DFT results

a free-standing (110) film of 6 cation layers cut from tetragonal (P42/nmc) ZrO2 (indexed on a 3.6 × 3.6 × 5.2 Å cell, at +1.5% biaxial strain, bare, held to its symmetry) was studied in one-shot HSE06 on r2SCAN+rVV10 orbitals and geometries (remark: not checked against measurements; keeps its phase only while its symmetry is held), where its surface energy (mean of both faces, relative to the equally strained crystal) equals 1.89 J/m2 and its energy difference ΔE relative to the undeformed monoclinic (P21/c) bulk crystal equals 654.7 meV per cation. a free-standing (001) film of 6 cation layers cut from monoclinic (P21/c) Hf0.5Zr0.5O2 (Hf and Zr in alternate planes, at -3% biaxial strain, bare) was studied in PBEsol on r2SCAN+rVV10 geometries (remark: not checked against measurements), where its surface energy (mean of both faces, relative to the equally strained crystal) equals 1.47 J/m2, its energy difference ΔE relative to the undeformed monoclinic (P21/c) bulk crystal equals 461.9 meV per cation, its total energy of the uncleaved crystal at matching strain relative to that of undeformed monoclinic bulk (space group P21/c) equals 78.2 meV per cation and its magnitude of the vacuum-level offset between the two faces equals 0.10 eV. an isolated Al2O3(001) slab of 6 cation layers built from the θ phase (C2/m) (Miller indices referred to a 11.8 × 2.9 × 5.6 Å cell, 2×1 surface cell, 2 H2O adsorbed per 34 Å² cell on each surface) was studied in one-shot HSE06 on r2SCAN+rVV10 orbitals and geometries (remark: the same calculation in r2SCAN+rVV10 missed its lab check), where its surface energy (mean of both faces, relative to the crystal and free H2O at 0 K) equals -0.19 J/m2 and its mean H2O uptake energy per molecule, relative to the adsorbate-free film (negative if downhill) equals -2.713 eV. an unsupported 8-cation-layer HfO2 (110) slab cleaved from the monoclinic P21/c phase (ε∥ = +3% (biaxial), no surface passivation) was studied in one-shot HSE06 on r2SCAN+rVV10 orbitals and geometries (remark: not checked against measurements), where its surface energy (mean of both faces, relative to the equally strained crystal) equals 1.43 J/m2, its energy difference ΔE relative to the undeformed monoclinic (P21/c) bulk crystal equals 505.8 meV per cation and its total energy of the uncleaved crystal at matching strain relative to that of undeformed monoclinic bulk (space group P21/c) equals 58.0 meV per cation. A (5 0 1)-oriented surface of nickel monoaluminide (NiAl) (Pm-3m) (off-axis (100) (Al termination), non-reconstructed, step termination of second-lowest PBEsol energy at midpoint μ, min. coordination 6 at Al, aluminum surplus of 0.5 atoms/period after accounting for bulk and terraces) was studied in DFT-PBEsol (remark: not checked against measurements; may include a rearrangement that the flat terrace's cell can't make), where its surface energy (chemical potentials midway between the pure elements' limits) equals 2.34 J/m2. A (1 1 1)-oriented surface of titanium monosilicide (TiSi) (Pnma) (outer planes as cut: Ti/Si/Ti/Ti at depths of 0.0/0.1/0.4/0.7 Å, axes: 6.5 × 3.6 × 5.0 Å) was studied in RPBE//rev-vdW-DF2 (remark: not checked against measurements), where its surface energy (at mid-range chemical potentials) equals 2.03 J/m2. Within PBEsol on r2SCAN+rVV10 geometries, a free-standing (100) film of 7 cation layers cut from cubic (fluorite, Fm-3m) CeO2 (bare) (remark: not checked against measurements) is found to have a surface energy (mean of both faces) of 1.64 J/m2, an energy relative to the bulk cubic (fluorite, Fm-3m) phase of 431.2 meV per cation and a magnitude of the vacuum-level offset between the two faces of 0.00 eV. Within RPBE//rev-vdW-DF2, a (2 1 0)-oriented surface of IrAl (Pm-3m) (outer planes as cut: Ir/Al/Ir/Al at depths of 0.0/0.7/1.3/2.0 Å) (remark: not checked against measurements) is found to have a surface energy (at mid-range chemical potentials) of 2.34 J/m2. Within one-shot HSE06 on r2SCAN+rVV10 orbitals and geometries, a free-standing (10-10) film of 6 cation layers cut from wurtzite (P63mc) ZnO (2×1 cell, bare) (remark: not checked against measurements) is found to have a surface energy (mean of both faces) of 1.01 J/m2 and an excess energy over wurtzite bulk (P63mc) of 176.3 meV per cation. free-standing SnO2 in the rutile structure (P42/mnm, (100) slab, thickness = 4 cation layers) (clean slab) was studied in r2SCAN on r2SCAN+rVV10 geometries (remark: not checked against measurements), where its surface energy (mean of both faces) equals 1.45 J/m2, its excess energy over the rutile-type (P42/mnm) bulk crystal equals 689.4 meV per cation and its magnitude of the vacuum-level offset between the two faces equals 0.01 eV. A (1 3 2)-oriented surface of nickel disilicide (NiSi2) (fluorite structure, unreconstructed, vicinal to (111), terraces terminated by a complete Si-Ni-Si trilayer, third most stable edge termination in PBEsol at mid-range chemical potentials, lowest-coordinated atom 4-fold Ni, Si deficit of 1 per period relative to bulk plus terraces) was studied in RPBE on rescaled PBEsol geometries (remark: not checked against measurements), where its surface energy (chemical potentials midway between the pure elements' limits) equals 1.10 J/m2. Within LDA on r2SCAN+rVV10 geometries, the 6-cation-layer brookite TiO2(001) slab in vacuum (indexed with a = 9.2 Å, b = 5.4 Å, c = 5.1 Å, 1 × (O → 2 F) per 50 Å² surface cell on each side) (remark: not checked against measurements) is found to have a surface energy (mean of both faces, relative to the crystal and free HF and H2O at 0 K) of 0.63 J/m2, a total-energy change per oxygen atom of the bare film replaced by 2 F, with uptake of HF and release of H2O (exothermic if negative) of -2.162 eV and a magnitude of the vacuum-level offset between the two faces of 0.00 eV.